SrNi$_{2}$Ge (space group P6$_{3}$/mmc, no. 194) / PBEsol / e-ph resistivity at room temperature (I ∥ ab): 7.714 μΩ·cm / phonon resistivity ρ$_{ph}$ parallel to c at room temperature: 100.8 μΩ·cm / electron-phonon coupling constant λ: 0.294 / electron mean free path (EMFP) at room temperature: 9.662 nm
Cu$_{3}$Zn (space group P4/mmm, no. 123) / r2SCAN / e-ph resistivity at room temperature (I ∥ ab): 2.998 μΩ·cm / phonon resistivity ρ$_{ph}$ parallel to c at room temperature: 2.998 μΩ·cm / electron-phonon coupling constant λ: 0.199 / electron mean free path (EMFP) at room temperature: 25.27 nm
Hf$_{2}$TaC$_{3}$ (space group I4/mmm, no. 139) / r2SCAN / e-ph resistivity at room temperature (I ∥ ab): 18.55 μΩ·cm / phonon resistivity ρ$_{ph}$ parallel to c at room temperature: 13.58 μΩ·cm / electron-phonon coupling constant λ: 0.498 / electron mean free path (EMFP) at room temperature: 8.771 nm
MgY2Ag (space group P4mm) / r2SCAN (remark: doubtful) / e-ph resistivity at room temperature (I ∥ ab): 133.8 μΩ·cm / phonon resistivity ρ$_{ph}$ parallel to c at room temperature: 223.9 μΩ·cm / electron-phonon coupling constant λ: 1.774 / electron mean free path (EMFP) at room temperature: 1.077 nm
AgPt$_{2}$Zn$_{2}$Ga$_{2}$ (space group R$\bar{3}$m, no. 166) / r2SCAN / e-ph resistivity at room temperature (I ∥ ab): 8.611 μΩ·cm / phonon resistivity ρ$_{ph}$ parallel to c at room temperature: 41.92 μΩ·cm / electron-phonon coupling constant λ: 0.426 / electron mean free path (EMFP) at room temperature: 11.51 nm
Ir$_{2}$InSn (space group P4/mmm, no. 123) / r2SCAN / e-ph resistivity at room temperature (I ∥ ab): 14.04 μΩ·cm / phonon resistivity ρ$_{ph}$ parallel to c at room temperature: 7.369 μΩ·cm / electron-phonon coupling constant λ: 0.418 / electron mean free path (EMFP) at room temperature: 12.96 nm
Ti$_{2}$AlC (space group R3m, no. 160) / r2SCAN / e-ph resistivity at room temperature (I ∥ ab): 9.922 μΩ·cm / phonon resistivity ρ$_{ph}$ parallel to c at room temperature: 89.88 μΩ·cm / electron-phonon coupling constant λ: 0.158 / electron mean free path (EMFP) at room temperature: 14.06 nm; vs observed: Ti2AlC (P63/mmc): resistivity 39 μΩ cm (300 K), resistivity 22.6 μΩ cm (298 K, electrical conductivity)
WAl$_{5}$ (space group R$\bar{3}$c, no. 167) / r2SCAN / e-ph resistivity at room temperature (I ∥ ab): 18.36 μΩ·cm / phonon resistivity ρ$_{ph}$ parallel to c at room temperature: 20.56 μΩ·cm / electron-phonon coupling constant λ: 0.285 / electron mean free path (EMFP) at room temperature: 11.97 nm
Y$_{2}$RuSi (space group P4/mmm, no. 123), in the unit cell of Y$_{2}$RuAl / r2SCAN / e-ph resistivity at room temperature (I ∥ ab): 21.64 μΩ·cm / phonon resistivity ρ$_{ph}$ parallel to c at room temperature: 13.78 μΩ·cm / electron-phonon coupling constant λ: 0.334 / electron mean free path (EMFP) at room temperature: 8.888 nm
ScRhCu$_{2}$ (space group I4/mmm, no. 139) / r2SCAN / e-ph resistivity at room temperature (I ∥ ab): 12.58 μΩ·cm / phonon resistivity ρ$_{ph}$ parallel to c at room temperature: 10.72 μΩ·cm / electron-phonon coupling constant λ: 0.164 / electron mean free path (EMFP) at room temperature: 18.45 nm
MoRu$_{2}$Ni (space group P$\bar{6}$m2, no. 187), under 6 GPa / r2SCAN / e-ph resistivity at room temperature (I ∥ ab): 23.61 μΩ·cm / phonon resistivity ρ$_{ph}$ parallel to c at room temperature: 32.27 μΩ·cm / electron-phonon coupling constant λ: 0.821 / electron mean free path (EMFP) at room temperature: 2.550 nm
TaHfMo4 (space group P-3m1), on the lattice of TaNbMo4 / r2SCAN / e-ph resistivity at room temperature (I ∥ ab): 9.450 μΩ·cm / phonon resistivity ρ$_{ph}$ parallel to c at room temperature: 9.273 μΩ·cm / electron-phonon coupling constant λ: 0.415 / electron mean free path (EMFP) at room temperature: 8.934 nm